## TiTa$_2$W$_8$ (C2/m)
r2SCAN results
lattice constant a: 16.27 Å
lattice constant b: 3.175 Å
lattice constant c: 7.155 Å
density: 17.54 g/cm³
mean distance to the nearest neighbour: 2.733 Å
β of the conventional cell: 105.5 °

## W5S7Se3, Te substituting for S (site 3 of 7) in a sheet, 1 in 14
LDA results
remark: doubtful
electron affinity: 3.87 eV

## In$_8$P$_3$As$_4$Sb (R3m), neutral missing In atom ($\mathrm{v_{In}}$) (site 8 of 8), 48-atom cell
HSE06 results
remark: doubtful: the moment doesn't fit the electron count, so bands are partly filled on this k-mesh
computed gap between filled and empty levels: 0.000 eV
net spin moment of the cell: 2 μB
largest spin moment on one atom: 0.546 μB

## Ta2WPt (Ama2)
PET-OMAD-S (machine-learned potential) results
volume: 16.4 Å³ per atom